Q: What does HSE06 give for La$_2$ReO$_5$ (I4/m, #87)?
A: The static dielectric constant is 20.1.

Q: What does r2SCAN give for chalcopyrite CdSiAs2 (I-42d)?
A: The static dielectric constant is 13.8.

Q: What does r2SCAN0 give for ScAlO3 perovskite (Pnma)?
A: The static dielectric constant is 17.1.

Task: estimate the HSE06 result for Si$_7$C (P$\bar{4}$3m, #215).
Answer: static dielectric constant 12.3

Task: estimate the r2SCAN0 result for monoclinic lanthanum oxyorthosilicate.
Answer: static dielectric constant 13.3

Q: What does r2SCAN give for BaGe$_7$N$_{10}$ (Pc, #7)?
A: The static dielectric constant is 17.4.

Task: estimate the r2SCANh result for Li3AsO4 (Pmn21).
Answer: static dielectric constant 5.4

Task: estimate the r2SCAN, with HSE06's ε∞ result for LiLa$_2$FeO$_6$ (R$\bar{3}$, #148).
Answer: static dielectric constant 29.5

Task: estimate the r2SCAN result for polar orthorhombic zirconium dioxide.
Answer: static dielectric constant 25.8
In experiments on ZrO2 (phase not stated), the static permittivity is 25 (gate dielectric).

Q: What does r2SCANh give for Sc2MoO6 (P42/mnm)?
A: The static dielectric constant is 59.1.

Q: What does r2SCAN+D4 give for delta-gallium(II) selenide (P6$_3$mc, #186)?
A: The static dielectric constant is 8.8.
Measurements on GaSe (ε, P-6m2) find a static permittivity of 9.54 (in the basal plane, infrared reflectivity).

Q: What does r2SCAN+U, with HSE06's ε∞ give for Dy$_2$VO$_5$ (P2$_1$/c, #14)?
A: The static dielectric constant is 15.9.

Task: estimate the r2SCAN+U+rVV10, with HSE06's ε∞ result for Fe$_9$Ti$_7$O$_{24}$ (P1, #1).
Answer: static dielectric constant 21.7

Task: estimate the HSE06+D3 result for thulium aluminum garnet (TmAG).
Answer: static dielectric constant 10.7

Task: estimate the r2SCAN+rVV10 result for SiS2 (P21/c).
Answer: static dielectric constant 5.7

Task: estimate the PBE0 result for Ca$_2$GeO$_4$ (calcium orthogermanate) (Pnma, #62).
Answer: static dielectric constant 7.8